Simulation summary

Crystal, Case, Method, Remark, Result
otherwise hydrogen-covered silicon (001)-(2×1) surface, "reaction SiH3CH3(g) → SiH3* + CH3* (dissociative adsorption; SiH3 goes to the Ge atom and CH3 to the Si atom) at the two atoms of one dimer (bare Si and bare Ge), 2.36 nm² cell", HSE06-D3(BJ)//r²SCAN+rVV10, not checked against measurements, adsorption energy before reaction (negative if bound) -0.66 eV; reaction energy (from the separated reactants to the product) -2.31 eV
rock-salt MgO with 1 Be for Mg in 16 formula units, "(001) film at +1% biaxial strain, space group Cm, pseudocubic axes a ≤ b", PBEsol on r²SCAN+rVV10 geometries, not checked against measurements, mean Born effective charge of O along a -1.97 e; mean Born effective charge of O along b -1.97 e; mean Born effective charge of O along c -1.96 e
gas-phase dissociative ionization e⁻ + SnMe2(SiH3) → SnMe2 + SiH3⁺ + 2 e⁻, -, r²SCAN-D4//ωB97X-D3(BJ), not checked against measurements, thermochemical threshold energy at 0 K 9.99 eV
"BH₃ on Ru(0001) precovered with 0.25 ML O in hcp sites, (2×2) cell", "coverage 0.99 per nm², reacted: split into BH2 (on O and Ru) and H (on Ru), 1 B-H bond opened", RPBE, "not checked against measurements; counts from the monomer, though the vapour can be largely dimers; other products may be lower", reactive adsorption energy from the gas (negative if exothermic) -2.16 eV